- Na at the Σ3 (111)[1-10] symmetric tilt grain boundary in fcc Cu, one solute atom per 0.66 nm²: r²SCAN (remark: this method missed its lab check) segregation energy from a substitutional site in bulk Cu (negative if bound) (most stable site) 0.00 eV